* HfCo2Si2 in I4/mmm: DFT (PBE) density 8.773 g/cm³, mean distance to the nearest neighbour 2.366 Å, lattice constant a 3.728 Å, lattice constant c 9.605 Å, mean distance from the Co site to its 4 nearest neighbours 2.237 Å
* V6CN2 in P312, no. 149: DFT (PBEsol) density 6.138 g/cm³, mean distance to the nearest neighbour 1.981 Å, lattice constant a 4.902 Å, lattice constant c 4.494 Å, mean distance from the V site to its 3 nearest neighbours 1.988 Å
* Ni4Cu3Al7 in P3m1, no. 156: DFT (PBEsol) density 5.508 g/cm³, mean distance to the nearest neighbour 2.520 Å, lattice constant a 2.688 Å, lattice constant c 29.60 Å, mean distance from the Al site to its first shell of neighbours 2.729 Å
* InAlS3 in R3c, no. 161: DFT (PBE) density 3.968 g/cm³, mean distance to the nearest neighbour 2.443 Å, lattice constant a 6.367 Å, lattice constant c 17.02 Å, mean distance from the S site to its 4 nearest neighbours 2.550 Å
* ScB7N8 in Imm2, no. 44: PBE+D3(BJ) density 2.505 g/cm³, mean distance to the nearest neighbour 1.496 Å, lattice constant a 2.605 Å, lattice constant b 25.36 Å, lattice constant c 4.670 Å, mean distance from the Sc site to its 3 nearest neighbours 1.742 Å
* BAl2AsSb2 in Cm, no. 8: DFT (PBEsol) density 4.605 g/cm³, mean distance to the nearest neighbour 2.287 Å, lattice constant a 13.32 Å, lattice constant b 3.979 Å, lattice constant c 5.765 Å, β of the conventional cell 115.3 °
* Mg2PbZn3Te6 in P3m1: DFT (PBEsol) density 5.239 g/cm³, mean distance to the nearest neighbour 2.713 Å, lattice constant a 4.405 Å, lattice constant c 22.96 Å, mean distance from the Pb site to its 4 nearest neighbours 3.097 Å
* rock-salt TiN in Fm-3m, no. 225, -3% [001] uniaxial strain: DFT (PBEsol) density 5.644 g/cm³, mean distance to the nearest neighbour 2.039 Å, shortest distance from Ti to its first shell of neighbours 2.039 Å, longest distance from Ti to its first shell of neighbours 2.113 Å, mean transverse strain 0.516 %; vs measured: unstrained TiN (cubic (fcc), Fm-3m): density 5.4 g/cm³
* AgBSi in P63/mmc: DFT (PBEsol) density 5.918 g/cm³, mean distance to the nearest neighbour 2.263 Å, lattice constant a 3.430 Å, lattice constant c 8.082 Å, mean distance from the Si site to its 3 nearest neighbours 1.980 Å